Calculated properties

## GeSi7 in P-43m, no. 215, -2.25% biaxial strain in the (001) plane
PBEsol results
mass density: 2.828 g/cm³
mean nearest-neighbour distance: 2.338 Å
d_min(Ge–first shell): 2.366 Å
maximum first-shell Ge–neighbour separation r_max: 2.366 Å
strain along the (001) plane normal: 1.768 %